Simulation summary

| Formula | Symmetry | Case | Theory | Remark | Result |
|---|---|---|---|---|---|
| amorphous In-Ga-Zn oxide (In:Ga:Zn = 1:3:2) | - | Ga atom (bonded to 5 O at 1.87 to 2.03 Å), defect-free, quenched sample 1 | HSE06 on r2SCAN geometries | such values missed their lab check; a learned potential made the glass | quadrupole coupling C_Q of ⁷¹Ga -11.1 MHz |
| amorphous form of In2O3 | - | In atom (bonded to 7 O; 3.45 Å from the defect) at an O vacancy holding two H (charge +2; as one H on metal and a hydroxyl; the missing O was bonded to 4 In; nearest metals In at 2.1 Å, In at 2.5 Å, In at 2.8 Å, In at 2.9 Å and In at 3.5 Å) | r2SCAN | not checked against measurements; a learned potential made the glass; without the cell's charged background, about 0.2 eV higher per unit of positive charge; with the core hole its sign may differ | initial-state In 1s binding-energy shift (relative to its element's mean in the defect-free film) 0.19 eV; initial-state In 1s binding-energy shift (relative to the same atom without the defect) -0.02 eV |
| dissociation of adsorbed AlI3 into adsorbed AlI2 and I on Mo(110) | - | - | r2SCAN+rVV10//rev-vdW-DF2 | the same calculation in rev-vdW-DF2 missed its lab check; the barrier may be too low, as DFT didn't follow the whole path; it probably has a faster way to split; no saddle, as the path falls straight to the products; a reactant or product has no intact minimum | energy of the proposed path's top relative to the gas-phase reactant -4.63 eV |
| α-cristobalite SiO2(101) surface with a single-silanol density of 4.9 nm⁻² | - | reaction O-SiMe2(NMe2)* + H2O → O-SiMe2(OH)* + HNMe2 (co-reactant's ligand exchange; following O-H* + SiMe2(NMe2)2 → O-SiMe2(NMe2)* + HNMe2; the grafted Si is bonded to one O of the surface), surface supercell of 1.63 nm² | ωB97M-V//r2SCAN+rVV10 | not checked against measurements | adsorption energy before reaction (negative if bound) -0.69 eV; reaction energy (from the separated reactants to the separated products) -0.16 eV; reaction energy (from the separated reactants to the separated products, at the best site found) -0.47 eV; reaction energy (from the separated reactants to the adsorbed products, before desorption) -0.45 eV; desorption energy of the gaseous product 0.28 eV |
| Si(100) 2×1 with both atoms of every dimer bearing one F | - | etch step F2(g) → F (on a further Si and a further Si) + F (on a further Si), with the surface's Si-Si parted (the first reaction of F2 near the Ge-Si back bond of (*Si)GeF3; once the site has reacted with 2 F2; Ge in place of the reacting Si atom), cell area 1.18 nm² | HSE06-D3(BJ)//r2SCAN+rVV10 | not checked against measurements | adsorption energy before reaction (negative if bound) -0.05 eV; reaction energy (from the separated reactants to the product) -5.37 eV |
| polar orthorhombic (Pca21) Hf0.5Zr0.5O2 with Sb on 18.8% of the cation sites and compensating vacancies on 4.69% of the O sites | - | stress-free, one quasi-random Hf13Zr13Sb6O61 cell, single domain, axis 1 the long one and 3 along the polarization as counted from fluorite | LDA | not checked against measurements | elastic constant C44 77 GPa; elastic constant C55 65 GPa; elastic constant C66 99 GPa |
| amorphous In-Ga-Zn-O (In:Ga:Zn = 1:1:4) | - | Zn atom (bonded to 4 O; 3.62 Å from the defect) at an O vacancy holding one H (charge +1; as H on metal; the missing O was bonded to 4 Zn; nearest metals Zn at 2.0 Å, Zn at 2.0 Å, Zn at 2.0 Å, Zn at 3.0 Å and Zn at 3.4 Å) | r2SCAN | not checked against measurements; a learned potential made the glass; without the cell's charged background, about 0.2 eV higher per unit of positive charge; with the core hole its sign may differ | initial-state Zn 1s binding-energy shift (relative to its element's mean in the defect-free film) -0.17 eV; initial-state Zn 1s binding-energy shift (relative to the same atom without the defect) 0.03 eV |
| Ge–O bond cleavage in GeH3-OH by HF with H3O⁺ in aqueous solution | - | reactants plus 3 explicit H2O, preformed etchant complex conc. 1 M, associative mechanism | r2SCAN-D4/SMD//B3LYP-D4 | this method missed its lab check; rough, as its top isn't a saddle | Gibbs energy barrier at 25 °C (largest rise from the reactants or any minimum reached first) 15.7 kJ/mol; log10 of the Eyring rate per bond in s⁻¹ (25 °C, 1 mol/L of preassociated etchant) 10.0 |
| a free-standing (110) film of 8 cation layers cut from monoclinic (P21/c) ZrO2 | - | with 3 NH3 taken up on each face per 39 Å² cell | r2SCAN+rVV10 | not checked against measurements | mean Bader charge of O bound to 3 cations (at the surface) -1.32 e; mean bond length of OH bound to 1 cation (at the surface) 2.06 Å; mean Bader charge of OH bound to 1 cation (at the surface) -0.72 e |
| isolated neutral Be–Sc atom pair | - | most stable electronic state found, E = 0 for the dissociated atoms | scalar-relativistic ωB97M-V | not checked against measurements | interaction energy (2.2 Å apart) 0.407 eV |
| aqueous-phase scission of the germanium–tin bond in Ge(OH)3-SnH3 (a molecular model for GeSn) by HF | - | 3 additional explicit water molecules, 1 M etchant, associative pathway, not the lowest path found | r2SCAN-D4/SMD//B3LYP-D4 | this method missed its lab check; the vibrations don't confirm a saddle | Gibbs energy barrier at 25 °C (largest rise from the reactants or any minimum reached first) 127.1 kJ/mol |
| pyridine adsorbed on fluorinated monoclinic HfO2(-111), with 18.3 F per nm² | - | non-dissociative adsorption, θ = 0.76 nm⁻² | RPA+rSE@PBEsol//r2SCAN+rVV10 | not checked against measurements; the surface is metastable, as it has a lower form; a bond of the surface opens | adsorption energy (negative if bound) -1.43 eV |
| Si–N bond cleavage in SiH(NH2)2–NHSiH3 (cluster model of H-rich nitride or polysilazane) by HF in aqueous solution | - | associative pathway, 3 additional explicit waters, etchant concentration 1 mol/L | DLPNO-CCSD(T)/CBS//B3LYP-D4 plus ωB97M-V/SMD solvation | this method missed its lab check; in ωB97M-V/SMD it lies below a neighboring minimum, so is no barrier from that side | Gibbs energy of the second transition state relative to the separated reactants (H transfer, 25 °C) -4.6 kJ/mol; Gibbs energy of the fourth transition state relative to the separated reactants (H transfer, 25 °C) -25.3 kJ/mol |
| isolated neutral Mn–Co atom pair | - | lowest electronic state found, unrestricted calculation | scalar-relativistic r2SCAN | - | net number of unpaired spins (0.6 Å apart) 4; net number of unpaired spins (0.7 Å apart) 4; net number of unpaired spins (0.8 Å apart) 4; net number of unpaired spins (0.9 Å apart) 2; net number of unpaired spins (1 Å apart) 2; net number of unpaired spins (1.1 Å apart) 2 |
| isolated neutral Rb–Hg atom pair | - | most stable electronic state found, E = 0 for the dissociated atoms | scalar-relativistic Hartree-Fock | not checked against measurements | interaction energy (0.8 Å apart) 674.7 eV; interaction energy (0.9 Å apart) 417.3 eV; interaction energy (1 Å apart) 263.2 eV; interaction energy (1.1 Å apart) 170.4 eV; interaction energy (1.2 Å apart) 113.2 eV; interaction energy (1.3 Å apart) 76.87 eV |
| dissociative attachment process e + SiClBrI → Cl + SiBrI⁻ in the gas phase | - | - | CCSD(T)//ωB97X-D3(BJ) | not checked against measurements | thermochemical threshold energy at 0 K 1.22 eV |
| the reaction CH2C(O)CHC(CH2)O* → CH2C(O)CHC(CH)O* + H* on Rh(211) | - | - | rev-vdW-DF2 | not checked against measurements | reaction energy (each species adsorbed separately) -0.08 eV |
| monoclinic P21/c Hf0.5Zr0.5O2 | - | coherent with the (001) plane of the polar phase at +3% biaxial strain, in its own most stable orientation, one SQS supercell (Hf16Zr16O64) | PBEsol | not checked against measurements | energy relative to the polar Pca21 film -121.2 meV per formula unit |
| isolated neutral H–Lu atom pair | - | most stable electronic state found, E = 0 for the dissociated atoms | scalar-relativistic r2SCAN | not checked against measurements | interaction energy (0.7 Å apart) 40.81 eV; interaction energy (0.8 Å apart) 24.54 eV; interaction energy (0.9 Å apart) 14.88 eV; interaction energy (1 Å apart) 8.802 eV; interaction energy (1.1 Å apart) 4.785 eV; interaction energy (1.2 Å apart) 2.047 eV |
| amorphous InGaZnO4 of low density (5.53 g/cm³) | - | O atom (bonded to 1 In, 1 Ga and 2 Zn; 2.71 Å from the defect) at an O vacancy (charge 0; the missing O was bonded to 1 In, 1 Ga and 1 Zn; nearest metals Zn at 1.4 Å, Ga at 1.7 Å, In at 1.9 Å, Zn at 2.8 Å and Zn at 3.4 Å) | LAK on r2SCAN geometries | such values missed their lab check; a learned potential made the glass | quadrupole coupling C_Q of ¹⁷O -2.79 MHz |
| sp²-bonded amorphous BN | - | reaction B-N + HF → B-F + H-N of one molecule with one B-N bond, one bond chosen for a low-lying TS, d(B–N) = 1.48 Å, ∠B–N–B = 102° and 143° from this bond, 3 N on the attacked B, 3 B on the leaving N | r2SCAN+rVV10 | the glass is a bond-switching model; other bonds change too | zero-point correction to the reaction energy (from the free gas and the empty glass) 0.15 eV |
| one titanium atom on a free-standing graphene sheet with a single carbon vacancy | - | - | RPBE on r2SCAN+rVV10 geometries | the same calculation in r2SCAN+rVV10 missed its lab check | binding energy (at its deepest site, against the free atom, positive if bound) 7.33 eV; energy relative to the free atom (at the transition state for passing through) -3.72 eV; energy relative to an adatom on the pristine sheet (at its deepest site) -6.20 eV; energy relative to an adatom on the pristine sheet (at the transition state for passing through) -2.59 eV |
| beta-Si3N4 | P63/m | Ge on Si's site next to interstitial O, charge -1, spin 1/2, about C1 symmetry, nucleus: Si with 4 N at 1.71 to 1.74 Å, 2.84 Å from the atom with the most spin | r2SCAN on HSE06 geometries | this charge is never the stable one; the isotropic part lacks core polarization | isotropic ²⁹Si hyperfine coupling a 3.16 MHz; axial ²⁹Si hyperfine coupling b (A∥ = a + 2b) -0.90 MHz |
| SiOₓ glass (x = 1.5, simulated as Si44O66) | - | reaction Si-Si + NH3 → Si-NH2 + H-Si of one molecule with one Si-Si bond, at one 2.42 Å bond selected for low transition-state energy, attacked Si coordinated by 2 O and 2 Si, leaving Si by 2 O and 2 Si, its other bonds at 101°, 105° and 125° to the breaking bond | r2SCAN+rVV10 | the glass is a bond-switching model; other bonds change too | zero-point correction to the energy of the molecule beside the bond before it reacts (relative to the free gas and the empty glass) 0.14 eV |